Calculated properties

LaAlNb2O8 [P2]
functional: SCAN
remark: doubtful
me*: 3.97 m₀

Mg3Ag3Zn2 [Immm], (100) facet, 6.7 Å slab
functional: hybrid DFT (HSE06)
workfunction: 3.36 eV